Calculated properties

crystal, symmetry, functional, remark, result
MgFe₂(PO₄)₂, "C2/c, No. 15", hybrid DFT (HSE06), -, theoretical Eg (direct) 3.63 eV
FrTl₃Br₈, "P3̄m1, No. 164", r2SCAN+rVV10, -, "theoretical Eg (direct) 1.88 eV; theoretical band gap with SOC 1.71 eV; theoretical direct gap Eg,dir with spin-orbit coupling included 1.71 eV"
BaCdSbF, "P4/nmm, No. 129", hybrid DFT (HSE06), -, "theoretical Eg (direct) 0.87 eV; theoretical band gap with SOC 0.64 eV; theoretical direct gap Eg,dir with spin-orbit coupling included 0.64 eV"
PbYCuSe₃, "Cmcm, No. 63", hybrid DFT (HSE06), -, "theoretical Eg (direct) 2.16 eV; theoretical band gap with SOC 1.66 eV; theoretical direct gap Eg,dir with spin-orbit coupling included 1.91 eV"
FrNaTe, P4/nmm, r2SCAN+rVV10, -, "theoretical Eg (direct) 2.30 eV; theoretical band gap with SOC 1.92 eV; theoretical direct gap Eg,dir with spin-orbit coupling included 2.05 eV"
TlTbIn₂Cl₆, "R3, No. 146", hybrid DFT (HSE06), 4f levels left out, "theoretical Eg (direct) 3.89 eV; theoretical band gap with SOC 3.61 eV; theoretical direct gap Eg,dir with spin-orbit coupling included 3.73 eV"
RbGeON, Pca21, hybrid DFT (HSE06), -, theoretical Eg (direct) 4.31 eV; theoretical band gap with SOC 4.30 eV
DyTmH₂Cl₄, "P6̄m2, No. 187", hybrid DFT (HSE06), 4f levels left out, theoretical Eg (direct) 5.40 eV
Sr(HF2)2, Fddd, hybrid DFT (HSE06), -, theoretical Eg (direct) 9.78 eV; theoretical band gap with SOC 9.78 eV
AgBSe₂, "I4̄2d, No. 122", GW (G0W0@r2SCAN), -, "theoretical Eg (direct) 2.81 eV; VBM quasiparticle weight Z 0.78; quasi-particle pole strength at the conduction band bottom 0.80; theoretical band gap with SOC 2.78 eV; theoretical direct gap Eg,dir with spin-orbit coupling included 2.78 eV"
Li4HfIrO6, C2, DFT (r2SCAN), -, theoretical Eg (direct) 0.32 eV
TlCu(SO₄)(OH), "P2₁/m, No. 11", hybrid DFT (HSE06), -, theoretical Eg (direct) 3.94 eV; theoretical band gap with SOC 3.88 eV